crystal, space group, system, functional, remark, result
Fe5Pt4Ni, "P4/mmm, No. 123", -, PBEsol, -, density of states N(E) averaged over approximately E_F ± 0.2 eV 0.689 states/eV per atom; near-E_F spin polarization -40.51 %; VRH shear modulus G 109.9 GPa; isotropic Young's modulus in the Voigt–Reuss–Hill (VRH) scheme 284.1 GPa; C11 452.1 GPa; C12 86.18 GPa
HfTaSe4, "P-3m1, No. 164", -, HSE06+D3(BJ), -, density of states N(E) averaged over approximately E_F ± 0.2 eV 0.315 states/eV per atom
PdAgSn4, P4/mmm, -, SCAN+rVV10, -, density of states N(E) averaged over approximately E_F ± 0.2 eV 0.360 states/eV per atom
AgCu2GaTe4, "I-42m, No. 121", -, rMS-RPBEl, -, density of states N(E) averaged over approximately E_F ± 0.2 eV 0.600 states/eV per atom
C15 YCo2, -, -, r²SCAN, -, density of states N(E) averaged over approximately E_F ± 0.2 eV 0.878 states/eV per atom; near-E_F spin polarization -69.74 %; maximum spin magnetic moment on a single atom 1.319 Bohr magnetons
Pd, Fm-3m, -, r²SCAN, doubtful, density of states N(E) averaged over approximately E_F ± 0.2 eV 2.161 states/eV per atom
Zr2AgNi3In2, P-4m2, +1.5% uniaxial strain along [001], r2SCAN+SOC, -, density of states N(E) averaged over approximately E_F ± 0.2 eV 0.636 states/eV per atom
LuNiC2, "P4/nmm, No. 129", -, r2SCAN+rVV10, -, density of states N(E) averaged over approximately E_F ± 0.2 eV 0.386 states/eV per atom